amorphous InGaZnO_x (In/Ga/Zn molar ratio 3/2/1), In atom (neighbours O at 2.08, 2.12, 2.12, 2.23 and 2.31 Å; nearest metal Ga at 3.03 Å; 2.24 Å from the defect) at an O vacancy (charge +2; the missing O was bonded to 1 In, 1 Ga and 1 Zn; nearest metals In at 2.2 Å, Ga at 2.5 Å, Zn at 2.7 Å, Zn at 2.7 Å and In at 3.5 Å); r²SCAN ΔSCF (remark: not checked against measurements; a learned potential made the glass; without the cell's charged background, about 0.2 eV higher per unit of positive charge); In 3d binding energy relative to the average for indium in the defect-free film: 0.69 eV
wurtzite GaN with Sr on 16.7% of the cation sites and Ge on 16.7% of the cation sites, stress-free, one quasi-random Ga32Sr8Ge8N48 cell, uniform polarization reversal through the layered hexagonal structure; HSE06 on r²SCAN+rVV10 geometries (remark: not checked against measurements); ferroelectric switching barrier: 448.4 meV per formula unit
Al2Sc [Fd-3m], free-standing 1.19 nm diameter [110] nanowire, 33 atoms per repeat, as Al22Sc11, 300 K, current along the wire, by projection on atomic spheres; r2SCAN (remark: magnetic here, unlike the bulk, perhaps spuriously); ballistic conductance projected onto the under-coordinated atoms, normalised to the total: 69.0 %
β-Ga2O3 [C2/m], S on O's site next to a vacancy of Ga, on the Ga site with 4 O neighbours at a mean 1.84 Å and the O site with 3 Ga neighbours at a mean 1.87 Å, net spin 0 μB at charge +1 and 1 μB at charge 0; DD-r²SCAN (remark: one charge is never the lowest (negative U); the same atoms are lower as another defect; it has rearranged away from the named sites); ε(+1/0) − E_v: 4.39 eV; E_c − ε(+1/0): 1.15 eV
amorphous In-Zn-O with In:Zn = 1:3, Zn atom (with a share of the trapped electrons; neighbours O at 1.97, 2.04 and 2.36 Å; nearest metal Zn at 2.51 Å; 1.59 Å from the defect) at an O vacancy with one H 2.2 Å away (charge -1; as H on metal; the missing O was bonded to 1 In and 3 Zn; the metals nearest to the vacant site are Zn at 1.6 Å, In at 1.9 Å, Zn at 2.1 Å, Zn at 2.2 Å and Zn at 3.2 Å); r2SCAN (remark: not checked against measurements; a learned potential made the glass; the structure isn't a minimum in HSE06; it may ionize in a larger cell; metals trap two of the electrons, and in HSE06 such forms are almost never as stable as charge +1; without the cell's charged background, about 0.2 eV higher per unit of positive charge; with the core hole its sign may differ); initial-state Zn 1s core-level shift (CLS) from the mean Zn binding energy in the defect-free film: 1.15 eV; Zn 1s binding energy shift in the initial-state approximation, relative to the same atom without the defect: 0.27 eV
wurtzite GaN with Mg on 8.33% of the cation sites and Zr on 8.33% of the cation sites, (0001) film at -2% biaxial strain, one quasi-random Ga40Mg4Zr4N48 cell, lowest unconstrained path found for polarization reversal in 48 formula units; HSE06 on r²SCAN+rVV10 geometries (remark: not checked against measurements); ferroelectric switching barrier: 101.8 meV per formula unit
zinc-blende gallium phosphide [F-43m], P self-interstitial, charge 0, Cs symmetry, local vibrational mode: the highest of 3 found about its light atoms, mainly a stretch of P-P; r2SCAN; harmonic vibrational frequency: 565 cm-1; vibrational wavenumber in the harmonic approximation using a cell with 64 sites and a single k point: 556 cm-1
ordered Mg0.5Zn0.5O [Pmc21], C dopant on a Mg site, an ordered alloy, in the growth that favours it most, with chemical potentials relative to the elements of 0 eV for C and -3.4 eV for Mg; r²SCAN with HSE06 band edges (remark: the host itself is unstable; the chemical potentials are unsure; not checked against measurements); defect formation energy of the +2 charge state for E_F at the valence band edge: -1.97 eV; defect formation energy of the 0 charge state for E_F at the valence band edge: 4.62 eV; defect formation enthalpy with the Fermi energy at midgap: 1.89 eV